{"compound": "gas-phase oxidative addition Pt(acac)2 + N2H4 → Pt(acac)2(NH2)2", "system": "acac: acetylacetonate", "method": "ωB97M-V//ωB97X-D3(BJ)", "remark": "this method missed its lab check on transition metals' reaction enthalpies", "heat of reaction ΔH at 298 K [kJ mol⁻¹]": -7.3, "ΔrG(100 °C, 1 bar) [kJ mol⁻¹]": 52.3, "ΔrG(200 °C, 1 bar) [kJ mol⁻¹]": 68.2, "ΔrG(300 °C, 1 bar) [kJ mol⁻¹]": 83.8, "ΔrG(400 °C, 1 bar) [kJ mol⁻¹]": 99.1}
{"compound": "exchange reaction SiF3CH3(g) + Al(CH3)3(g) → SiF2(CH3)2(g) + Al(CH3)2F(g)", "method": "PBE0-D3(BJ)//ωB97X-D3(BJ)", "remark": "not checked against measurements", "heat of reaction ΔH at 298 K [kJ mol⁻¹]": -50.2}